Simulation summary

* NiAg2Mn2O6 (space group R-3): PBEsol (remark: not the ground state; doubtful) effective mass of electrons 4.24 mₑ
* NaCd2AlTe4 (space group I-42m): AM05 effective mass of electrons 0.13 mₑ
* Sc2Ge2O7 (space group C2/m), same cell size and shape as Sc2Si2O7: LAK effective mass of electrons 0.55 mₑ
* C4F6 (space group R-3m): rVV10 (remark: doubtful) effective mass of electrons 6.83 mₑ
* SnGe5N8 (space group F-43m), same cell size and shape as SnSi5N8: GLLB-SC effective mass of electrons 0.41 mₑ
* MgHg4Zn2S7 (space group Imm2): PBEsol effective mass of electrons 0.06 mₑ
* C18H10O4 (space group P-1): r2SCAN+D3(BJ) (remark: doubtful) effective mass of electrons 1.42 mₑ
* Zn4HgSeTe4 (space group P1): vdW-DF-cx effective mass of electrons 0.07 mₑ
* KGaBiH (space group P3m1): HSE06 effective mass of electrons 0.03 mₑ
* C10Br8 (space group P2_1/c): rVV10 effective mass of electrons 1.23 mₑ
* C6H3Cl2NO2 (space group P2_1/m), under 6 GPa: HSE06+D3(BJ) effective mass of electrons 1.62 mₑ
* Sr2Se3 (space group P-1): r2SCAN+D3(BJ) effective mass of electrons 0.32 mₑ